Computed values

formula, case, theory, remark, result
dissociation of adsorbed HCHO into adsorbed CH2 and O on the Ru(0001) surface precovered with 1.9 MeCp ligands per nm², A = 1.59 nm², harmonic transition-state theory on rev-vdW-DF2, this method missed its lab check on clean surfaces' barriers, log10 of the forward rate constant in s⁻¹ at 200 °C 3.9; log10 of the forward rate constant in s⁻¹ at 300 °C 5.5; log10 of the forward rate constant in s⁻¹ at 400 °C 6.7; log10 of the backward rate constant in site⁻¹ s⁻¹ at 300 °C and unit coverages -3.0
reaction Rh(CH2CHCHCH2)(Cp)* → Rh(CH2CHCCH2)(Cp)* + H* on Rh(211) precovered with 7.9 NH per nm², A = 1.78 nm², harmonic transition-state theory on r²SCAN+rVV10//rev-vdW-DF2, "the same calculation in rev-vdW-DF2 missed its lab check on clean surfaces' barriers; the slab's lower magnetic state isn't used; may be too fast, as any rise to the separated fragments isn't counted", "log10 of the forward rate constant in s⁻¹ at 200 °C 10.3; log10 of the forward rate constant in s⁻¹ at 300 °C 10.6; log10 of the forward rate constant in s⁻¹ at 400 °C 10.9; log10 of the reactive sticking probability at 300 °C, assuming no blocking by the layer 0.0"
bond-breaking step N2H4* → NH2NH* + hydrogen adatom on molybdenum (321) with a preadsorbed NH density of 12.6 nm⁻², A = 1.11 nm², harmonic transition-state theory on optB88-vdW//rev-vdW-DF2, the same calculation in rev-vdW-DF2 missed its lab check on clean surfaces' barriers, log10 of the forward rate constant in s⁻¹ at 200 °C 6.6; log10 of the forward rate constant in s⁻¹ at 300 °C 7.7; log10 of the forward rate constant in s⁻¹ at 400 °C 8.5; log10 of the backward rate constant in site⁻¹ s⁻¹ at 300 °C and unit coverages -2.7
IrO(chd)* → IrO* + chd* on the Ir(211) surface, "chd: 1,3-cyclohexadiene", harmonic transition-state theory on optB88-vdW//rev-vdW-DF2, "the same calculation in rev-vdW-DF2 missed its lab check on barriers; an adsorbate's ring lies on the surface, and has nearly left its metal; DFT didn't follow the whole path", log10 of the forward rate constant in s⁻¹ at 200 °C 11.8; log10 of the forward rate constant in s⁻¹ at 300 °C 12.0; log10 of the forward rate constant in s⁻¹ at 400 °C 12.1